First-principles data

When oxygen-site nitrogen in ferroelectric orthorhombic HfO2 (on O bonded to 3 Hf at 2.10 Å on average, magnetization 1 μB per cell at charge +4 and 0 μB per cell at charge +3) is calculated with DD-r2SCAN (remark: it has rearranged away from the named sites; one charge is never the lowest (negative U); such values missed their lab check), the vertical emission energy for radiative electron capture at charge state +4 is 4.08 eV and the vertical valence-band-to-defect transition energy, initial charge +4 is 2.79 eV.